{"formula": "gas-phase reaction [Zn(OiPr)2]2 → 2 Zn(OiPr)2", "xc": "a collision-limit estimate on PBE0-D3(BJ)", "remark": "not checked against measurements", "log10 of the upper limit to the high-pressure-limit rate constant (s⁻¹) at 200 °C": 1.2, "log10 of the upper limit to the high-pressure-limit rate constant (s⁻¹) at 300 °C": 4.6, "log10 of the upper limit to the high-pressure-limit rate constant (s⁻¹) at 400 °C": 6.9}
{"formula": "outward diffusion of C at the Al-terminated RuAl(100) surface", "case": "1.4 C atoms/nm², from its most stable site up to 2.15 Å deep to that on the surface", "xc": "RPBE + harmonic transition-state theory on rescaled rev-vdW-DF2 geometries and vibrations", "remark": "not checked against measurements", "decadic logarithm of the 200 °C rate coefficient in s⁻¹": 3.3, "decadic logarithm of the 300 °C rate coefficient in s⁻¹": 5.0, "decadic logarithm of the 400 °C rate coefficient in s⁻¹": 6.3}